Computed values

1. cubic CuBe in Pm3̄m, shear plane (112), shear direction [1̄1̄1], remaining stresses zero: r²SCAN (remark: not checked against measurements; the structure may change to another form before the highest stress) shear strain (engineering) at peak stress 29.2 %
2. hexagonal Ti₂AlN in P6₃/mmc, MAX phase, [21̄1̄0] shear in the (0001) plane with the other five stress components relaxed: GGA-PBEsol (remark: not checked against measurements) shear strain (engineering) at peak stress 15.1 %
3. rhombohedral GeTe in R3m, polar rhombohedral phase, (101̄1)[1̄21̄0] shear, remaining stresses relaxed: RPBE (remark: not checked against measurements; the functionals may not fail in the same way) shear strain (engineering) at peak stress 7.0 %
4. Co in P63/mmc, in shear on (11-20) along [0001], other stresses relaxed: r²SCAN (remark: not checked against measurements; this functional wrongly puts hcp cobalt above fcc, which may make its peak early; in PBEsol an instability sets in before the peak) shear strain (engineering) at peak stress 10.5 %
5. cubic PtAl₂ in Fm3̄m, fluorite structure, (001)[110] shear, other stress components relaxed: RPBE (remark: not checked against measurements; in r2SCAN an instability sets in before the peak; the crystal gives way abruptly) shear strain (engineering) at peak stress 35.9 %
6. WS2 in P63/mmc, 2H polytype, in shear on (10-10) along [-12-10], other stresses relaxed: optB88-vdW (remark: not checked against measurements; in r2SCAN+rVV10 an instability sets in before the peak) shear strain (engineering) at peak stress 21 %